Simulation summary

Calculations on an O atom (neighbours Ga at 1.90 Å (which has 4 O), Ga at 1.95 Å (4 O), Zn at 2.09 Å (4 O), In at 2.27 Å (2 O); 2.98 Å from the defect) at an O vacancy holding one H (charge -1; as H on metal; the missing O was bonded to 2 In and 2 Zn; nearest metals Zn at 1.7 Å, Zn at 1.9 Å, In at 2.7 Å, In at 2.7 Å and Ga at 3.2 Å) in amorphous InGaZnO4 (cooled at 270 K/ps) with r²SCAN (remark: such values missed their lab check; a learned potential made the glass; metals trap two of the electrons, and in HSE06 such forms are almost never as stable as charge +1; includes a lasting rearrangement of the glass) yield a ¹⁷O C_Q of 2.79 MHz and a quadrupole asymmetry parameter η of 0.36.
Calculations on copper interstitial in amorphous SiOCN with 11% hydrogen (Fermi level at mid-gap) with r²SCAN (remark: not checked against measurements; the glass is a bond-switching model) yield a charge state with the lowest formation energy of 0.00 e.
Calculations on a Si dangling bond (backed by three O) with added F near the interface of SiO2 on Si(001) (model 3) (3.6 Å into the amorphous SiO2 from interface 2) with r²SCAN (remark: one site in one model; the site was built around H, so may be tight; a lower structure may be missing; not checked against measurements) yield a binding energy (positive if bound) relative to interstitial F 5.2 Å into the amorphous SiO2 (Fermi level at the VBM of Si) of 4.08 eV, a binding energy (positive if bound) relative to interstitial F 5.2 Å into the amorphous SiO2 (Fermi level at mid-gap of Si) of 3.71 eV and a binding energy (positive if bound) relative to interstitial F 5.2 Å into the amorphous SiO2 (Fermi level at the CBM of Si) of 3.33 eV.
With scalar-relativistic r2SCAN, we obtain for an isolated neutral H–Re atom pair (lowest electronic state found, relative to the separate atoms) (remark: not checked against measurements; lacks spin-orbit coupling, which matters here) an energy relative to the separated atoms at R = 0.45 Å of 178.4 eV, an energy relative to the separated atoms at R = 0.5 Å of 131.1 eV, an energy relative to the separated atoms at R = 0.6 Å of 73.07 eV, an energy relative to the separated atoms at R = 0.7 Å of 41.98 eV, an energy relative to the separated atoms at R = 0.8 Å of 24.34 eV and an energy relative to the separated atoms at R = 0.9 Å of 13.81 eV.